Calculated properties

CaZrO3 (R-3c); r2SCANh; calculated smallest direct gap: 5.364 eV
Ga₂In₅As₂Sb₅ (#160); MACE-MPA-0 (machine-learned potential); volume: 32 Å³/atom
YBi2Cu3O6 (C2/m); MN12-SX; calculated band gap: 2.8 eV
Si₉C₇ (#160), at a pressure of 2 GPa; BEEF-vdW; volume: 11 Å³/atom
Y₅CoPd₄ (#123); PBEsol; volume: 20 Å³/atom
K4InBrCl4 (Cm), +2.4% biaxial strain in the (001) plane; PBEsol; hole mass (harmonic mean over directions): 1.004 m_e; energy relative to the unstrained cell: 3.028 meV/atom; mean in-plane stress, positive in tension: 0.768 GPa
TiPd2Ag4 (C2/m), +1% uniaxial strain along [010]; PET-OMat-S (machine-learned potential); volume: 17 Å³/atom
Sn₃SiS₄Se₄ (#10); r2SCAN+D3(BJ); volume: 24 Å³/atom